DFT results

optB88-vdW//r²SCAN+rVV10 gives the reaction OH* + OctPO3H2 → C8H18O3P* + H2O (with further changes of bonds; OctPO3H2 = octylphosphonic acid) on amorphous HfO2 with 6.7 OH/nm² (supercell area of 2.39 nm²) (remark: not checked against measurements; one patch of a glass that a learned potential made; the gaseous product is hardly bound there) a reaction energy (from the separated reactants to the adsorbed products) of -2.32 eV.

ωB97M-V//r²SCAN+rVV10 gives the reaction O-[C5H13O2Si]* + HfCl4 → O-HfCl3* + [C5H13O2Si]Cl at a full inhibitor layer of trimethoxy(propyl)silane (bound by Si(nPr)(OMe)3 + H* → SiC5H13O2* + CH4O; 2.0 per nm²), less one molecule per cell, on model native oxide of W: a-WO3, 4.1 OH nm⁻² (supercell area of 1.46 nm²) (remark: not checked against measurements; one patch of a glass that a learned potential made) a reaction energy (from the separated reactants to the separated products) of 0.18 eV.

ωB97M-V//r²SCAN+rVV10 predicts that the reaction Cl* + Hf(NEtMe)4 → NEtMe* + HfCl(NEtMe)3 (Hf(NEtMe)4 = tetrakis(ethylmethylamido)hafnium) on Cl-terminated α-cristobalite SiO2(101) (4.9 Cl/nm²) (supercell area of 1.63 nm²) (remark: not checked against measurements; the gaseous product is hardly bound there) has a reaction energy (from the separated reactants to the adsorbed products) of -0.72 eV.

r²SCAN+rVV10 predicts that the reaction [CHO2]* + Mo(CO)6 → [CHO2]Mo(CO)5* + CO at a full inhibitor layer of HCOOH (bound by HCOOH → CHO2* + ½ H2; 5.6 per nm²) on TiN (100), bare (supercell area of 1.78 nm²) (remark: not checked against measurements) has a reaction energy (from the separated reactants to the adsorbed products) of 0.79 eV and a reaction energy (from the separated reactants to the separated products) of 1.01 eV.

optB88-vdW//r²SCAN+rVV10 gives the reaction N-H* + Hf(OtBu)4 → N-Hf(OtBu)3* + tBuOH (Hf(OtBu)4 = tetrakis(tert-butoxo)hafnium) on F/NH-terminated amorphous Si3N4 (4.3 F nm⁻², 4.3 NH nm⁻²) (supercell area of 1.16 nm²) (remark: not checked against measurements; its edge-sharing tetrahedra may be unusually reactive; one patch of a glass that a learned potential made; the slab has a lower form) a reaction energy (from the separated reactants to the adsorbed products) of -1.59 eV, a reaction energy (from the separated reactants to the separated products) of -0.65 eV and a desorption energy of the gaseous product of 0.94 eV.

rev-vdW-DF2//r²SCAN+rVV10 gives the reaction AlMe3 → AlMe2* + Me* (AlMe3 = trimethylaluminium) at a full inhibitor layer of butanethiol (bound by BuSH → C4H9S* + ½ H2; 6.1 per nm²) on clean (110) surface of tungsten (supercell area of 1.48 nm²) (remark: not checked against measurements; the inhibitors move aside, over an unknown barrier) a reaction energy (from the separated reactants to the adsorbed products) of 2.09 eV.

rev-vdW-DF2//r²SCAN+rVV10 gives the reaction O-[C3H9Si]* + HfCl4 → O-HfCl3* + [C3H9Si]Cl at a full inhibitor layer of (dimethylamino)trimethylsilane (bound by SiMe3(NMe2) + H* → SiC3H9* + C2H7N; 3.3 per nm²) on Si0.5Ge0.5(100), with OH on each dimer's Si and H on its Ge, on alternate sides of the row (1.22 nm² cell) (remark: not checked against measurements; one random arrangement of the alloy) a reaction energy (from the separated reactants to the adsorbed products) of 1.94 eV and a reaction energy (from the separated reactants to the separated products) of 0.09 eV.

rev-vdW-DF2//r²SCAN+rVV10 gives the reaction MoO2Cl2 → MoO2Cl* + Cl* at a full inhibitor layer of 1,3-diisopropylimidazol-2-ylidene (bound by IiPr → C9H15N2* + ½ H2; 2.0 per nm²), less one molecule per cell, on clean (110) surface of molybdenum (supercell area of 1.54 nm²) (remark: not checked against measurements) a reaction energy (from the separated reactants to the adsorbed products) of -4.82 eV.

rev-vdW-DF2//r²SCAN+rVV10 gives the reaction Hf(NMe2)4 → Hf(NMe2)3* + NMe2* (Hf(NMe2)4 = tetrakis(dimethylamido)hafnium) at a full inhibitor layer of 3-hexyne (bound by hexyne + H* → C6H11*; 2.7 per nm²), less one molecule per cell, on amorphous MoO3 with 4.1 OH per nm² (a model of molybdenum's native oxide) (1.46 nm² cell) (remark: not checked against measurements; a surface atom is drawn up, over an unknown barrier; one patch of a glass that a learned potential made) a reaction energy (from the separated reactants to the adsorbed products) of -1.45 eV.

r²SCAN+rVV10 predicts that the reaction Mo(PhEt)2 → C16H19Mo* + H* (by C-H scission, on the surface's metal atoms; Mo(PhEt)2 = bis(ethylbenzene)molybdenum) on bare c-TaN(100) (distorted) (supercell area of 1.54 nm²) (remark: not checked against measurements; a structure isn't fully relaxed; the ideal slab's distortion is peculiar to this cell) has a reaction energy (from the separated reactants to the adsorbed products) of -2.67 eV.

rev-vdW-DF2//r²SCAN+rVV10 gives the reaction CoCp2 → C10H9Co* + H* (by C-H scission; CoCp2 = bis(cyclopentadienyl)cobalt) at a full inhibitor layer of (dimethylamino)trimethylsilane (bound by SiMe3(NMe2) → SiC5H14N* + ½ H2; 1.9 per nm²), less one molecule per cell, on clean (0001) surface of ruthenium (supercell area of 1.57 nm²) (remark: not checked against measurements) a reaction energy (from the separated reactants to the adsorbed products) of -1.87 eV.

rev-vdW-DF2//r²SCAN+rVV10 gives the reaction O-H* + RuCp2 → O-Ru(C5H5)* + CpH (RuCp2 = bis(cyclopentadienyl)ruthenium) on amorphous InGaZnO4 with 6.9 OH/nm² (supercell area of 1.16 nm²) (remark: not checked against measurements; one patch of a glass that a learned potential made; the slab has a lower form) a reaction energy (from the separated reactants to the adsorbed products) of 0.27 eV, a reaction energy (from the separated reactants to the separated products) of 1.88 eV, a reaction energy (from the separated reactants to the separated products, with the surface annealed) of 1.67 eV and a desorption energy of the gaseous product of 1.60 eV.

optB88-vdW//r²SCAN+rVV10 gives the reaction MoCl5 → MoCl4* + Cl* at a full inhibitor layer of aniline (bound by aniline + OH* → C6H6N* + H2O; 3.3 per nm²) on hydroxylated (0001) surface of hexagonal La2O3 with 10.0 OH groups per nm² (supercell area of 1.20 nm²) (remark: not checked against measurements; a surface atom is drawn up, over an unknown barrier; other bonds change too; the inhibitors move aside, over an unknown barrier; the slab has a lower form; the surface has many forms, and lower ones may exist) a reaction energy (from the separated reactants to the adsorbed products) of -0.84 eV.

rev-vdW-DF2//r²SCAN+rVV10 gives the reaction HfCl4 → HfCl3* + Cl* at a full inhibitor layer of butanoic acid (bound by nPrCOOH → C4H7O2* + ½ H2; 6.1 per nm²), less one molecule per cell, on clean (111) surface of copper (supercell area of 1.48 nm²) (remark: not checked against measurements; the inhibitors move aside, over an unknown barrier) a reaction energy (from the separated reactants to the adsorbed products) of -1.22 eV.

rev-vdW-DF2//r²SCAN+rVV10 predicts that the reaction HfCp(OMe)3 → Hf(OMe)3* + C5H5* (HfCp(OMe)3 = (cyclopentadienyl)trimethoxohafnium) on bare C54-TiSi2(001) (1.57 nm² cell) (remark: not checked against measurements; other bonds change too; the slab has a lower form) has a reaction energy (from the separated reactants to the adsorbed products) of -3.15 eV.

r²SCAN+rVV10 gives the reaction RuCp2 → Ru(C5H5)* + C5H5* (opening one of the surface's Si-Si bonds; RuCp2 = bis(cyclopentadienyl)ruthenium) on Si(110):H with one Si–H bond per top-layer atom (supercell area of 1.25 nm²) (remark: not checked against measurements; the product isn't quite the equation's) a reaction energy (from the separated reactants to the adsorbed products) of 0.86 eV.

r²SCAN+rVV10 gives the reaction MoOCl4 → MoCl4* + O* on TiC (100), bare (supercell area of 1.21 nm²) (remark: not checked against measurements) a reaction energy (from the separated reactants to the adsorbed products, with the surface annealed) of -4.50 eV.

HSE06-D3(BJ)//r²SCAN+rVV10 gives the reaction F* + Hf(NEtMe)4 → NEtMe* + HfF(NEtMe)3 (Hf(NEtMe)4 = tetrakis(ethylmethylamido)hafnium) on amorphous Al2O3 with 7.2 F per nm² (2.22 nm² cell) (remark: not checked against measurements; one patch of a glass that a learned potential made; the slab has a lower form) a reaction energy (from the separated reactants to the adsorbed products) of -1.50 eV, a reaction energy (from the separated reactants to the separated products) of -0.32 eV and a desorption energy of the gaseous product of 1.18 eV.

rev-vdW-DF2//r²SCAN+rVV10 gives the reaction RuCpEt(CO)2 → C9H9O2Ru* + H* (by C-H scission; RuCpEt(CO)2 = dicarbonyl(cyclopentadienyl)(ethyl)ruthenium) on clean (0001) surface of cobalt (supercell area of 0.84 nm²) (remark: not checked against measurements) a reaction energy (from the separated reactants to the adsorbed products) of -1.94 eV.

r²SCAN+rVV10 predicts that the reaction [C4H9S]* + Ru(EtCp)2 → EtCp* + [C4H9S]Ru(EtCp) (Ru(EtCp)2 = bis(ethylcyclopentadienyl)ruthenium) at a full inhibitor layer of butanethiol (bound by BuSH + OH* → C4H9S* + H2O; 3.8 per nm²), less one molecule per cell, on amorphous-like RuO2 layer on Ru(0001) with 3.8 surface OH per nm² (modelling Ru's native oxide) (supercell area of 1.57 nm²) (remark: not checked against measurements; its electronic state is in doubt; one patch of a glass that a learned potential made; the reference layer relaxed to a lower form) has a reaction energy (from the separated reactants to the separated products) of 3.21 eV.

r²SCAN+rVV10 predicts that the reaction Mo(C6H6)* + H2 → MoH(C6H6·H)* on hydroxylated monoclinic ZrO2(-111), with 4.5 bridging OH per nm², carrying the product of Mo(C6H6)2 → Mo(C6H6)* + C6H6 (supercell area of 1.33 nm²) (remark: not checked against measurements; the precursor's own reaction is doubtful) has a reaction energy (from the separated reactants to the adsorbed products) of -0.45 eV.

rev-vdW-DF2//r²SCAN+rVV10 predicts that the reaction O-H* + hexyne → O-(hexyne·H)* (with one of the surface's O pulled off it and onto the C; hexyne = 3-hexyne) on Cu2O(100) model of the Cu native oxide, with 5.6 bridging OH sites per nm² (supercell area of 1.43 nm²) (remark: not checked against measurements) has a reaction energy (from the separated reactants to the adsorbed products) of -1.33 eV.